r²SCAN predicts that Hf2CoZn (P4/mmm) has a Co-site μ<sub>spin</sub> magnitude (incl. SOC) of 1.57 μB. r2SCAN+U gives Rb<sub>4</sub>Y<sub>3</sub>PuO<sub>8</sub> (R-3m) a Pu-site μ<sub>spin</sub> magnitude (incl. SOC) of 4.23 μB and a total spin magnetic moment with spin-orbit coupling of 4.85 μB per formula unit. r2SCAN+rVV10 gives K<sub>3</sub>YPu<sub>2</sub>Se<sub>6</sub> (C2/m) a Pu-site μ<sub>spin</sub> magnitude (incl. SOC) of 4.64 μB. r2SCAN+rVV10 predicts that K<sub>4</sub>PaPu<sub>3</sub>S<sub>8</sub> (R-3m) has a Pa-site μ<sub>spin</sub> magnitude (incl. SOC) of 0.93 μB, a Pu-site μ<sub>spin</sub> magnitude (incl. SOC) of 4.72 μB and a total spin magnetic moment with spin-orbit coupling of 16.46 μB per formula unit. r2SCAN+U+rVV10 predicts that CsMn2SbCl8 (R32) has a Mn-site μ<sub>spin</sub> magnitude (incl. SOC) of 4.25 μB. r2SCAN+U gives AlCrSbO6 (P42nm) a Cr-site μ<sub>spin</sub> magnitude (incl. SOC) of 1.76 μB. r²SCAN predicts that Ba<sub>2</sub>CmF<sub>8</sub> (C2/m) has a Cm spin moment magnitude (with SOC) of 5.36 μB and a total spin magnetic moment with spin-orbit coupling of 5.83 μB per formula unit. r²SCAN predicts that CdNpO4 (Cmmm) has a Np-site μ<sub>spin</sub> magnitude (incl. SOC) of 0.86 μB. r²SCAN predicts that UFe2Ge2 (I4/mmm) has a U-site μ<sub>spin</sub> magnitude (incl. SOC) of 2.28 μB, a Fe-site μ<sub>spin</sub> magnitude (incl. SOC) of 2.78 μB and a total spin magnetic moment with spin-orbit coupling of 2.70 μB per formula unit. r2SCAN+rVV10 predicts that Rb2AgHgCl6 (P21/c) has an Ag-site μ<sub>spin</sub> magnitude (incl. SOC) of 0.31 μB. r2SCAN+rVV10 gives Sr<sub>2</sub>MnHfSe<sub>5</sub> (Cmc2<sub>1</sub>) a Mn-site μ<sub>spin</sub> magnitude (incl. SOC) of 4.12 μB. r²SCAN predicts that Hf<sub>3</sub>NbFe<sub>8</sub> (R3m) has a Hf-site μ<sub>spin</sub> magnitude (incl. SOC) of 0.51 μB, a Nb-site μ<sub>spin</sub> magnitude (incl. SOC) of 0.82 μB, a Fe-site μ<sub>spin</sub> magnitude (incl. SOC) of 2.45 μB and a total spin magnetic moment with spin-orbit coupling of 14.83 μB per formula unit. r²SCAN gives PuRhH<sub>3</sub> (Pm-3m) a Pu-site μ<sub>spin</sub> magnitude (incl. SOC) of 4.65 μB and a total spin magnetic moment with spin-orbit coupling of 5.39 μB per formula unit. r²SCAN gives K<sub>2</sub>IrH<sub>6</sub> (Fm-3m) an Ir-site μ<sub>spin</sub> magnitude (incl. SOC) of 0.30 μB and a total spin magnetic moment with spin-orbit coupling of 0.76 μB per formula unit. r2SCAN+rVV10 gives K<sub>2</sub>Th<sub>2</sub>PuTe<sub>6</sub> (C2/m) a Pu-site μ<sub>spin</sub> magnitude (incl. SOC) of 5.13 μB and a total spin magnetic moment with spin-orbit coupling of 5.83 μB per formula unit. r²SCAN predicts that BaSrEuBiO<sub>6</sub> (P-1) has a Eu-site μ<sub>spin</sub> magnitude (incl. SOC) of 5.89 μB and a total spin magnetic moment with spin-orbit coupling of 5.98 μB per formula unit. r²SCAN predicts that MnPd<sub>4</sub>Sb (C2/m) has a Mn-site μ<sub>spin</sub> magnitude (incl. SOC) of 4.15 μB and a total spin magnetic moment with spin-orbit coupling of 4.38 μB per formula unit. r2SCAN+rVV10 gives BiGaV<sub>2</sub>S<sub>6</sub> (P2<sub>1</sub>/m) a V-site μ<sub>spin</sub> magnitude (incl. SOC) of 1.71 μB. r2SCAN+rVV10 gives PaI2Br2 (Pbam) a Pa-site μ<sub>spin</sub> magnitude (incl. SOC) of 0.76 μB and a total spin magnetic moment with spin-orbit coupling of 0.90 μB per formula unit. r2SCAN+rVV10 gives AgUSe<sub>3</sub> (R-3) a U-site μ<sub>spin</sub> magnitude (incl. SOC) of 1.25 μB. r2SCAN+U+rVV10 predicts that CrSbF10 (P21/c) has a Cr-site μ<sub>spin</sub> magnitude (incl. SOC) of 0.83 μB and a total spin magnetic moment with spin-orbit coupling of 1.00 μB per formula unit. r2SCAN+rVV10 gives Tl2Cu(SeO3)2 (C2/m) a Cu-site μ<sub>spin</sub> magnitude (incl. SOC) of 0.63 μB. r²SCAN gives Li2Cu2NpSe4 (C2/m) a Np-site μ<sub>spin</sub> magnitude (incl. SOC) of 2.93 μB. r²SCAN gives TiMnIr2 (P4/mmm) a Mn-site μ<sub>spin</sub> magnitude (incl. SOC) of 3.65 μB.